Compound  Case  Method  Remark  Log10 of the net rate per site in s⁻¹, ignoring competing reactions (150 °C)  Log10 of the net rate per site in s⁻¹, ignoring competing reactions (250 °C)  Log10 of the net rate per site in s⁻¹, ignoring competing reactions (350 °C)  Log10 of the net rate per site in s⁻¹, ignoring competing reactions (450 °C)
bare Mo(110) slab  reaction SiMe3(OMe) → SiMe3* + OMe* (SiMe3(OMe) = methoxytrimethylsilane), 10 Pa gas pressure, 1.12 nm² cell  transition-state theory on rev-vdW-DF2//r2SCAN+rVV10  this method missed its lab check on sticking probabilities; the product can fall back, so it assumes a further step that takes 1 s  2.1  1.1  0.2  -1.5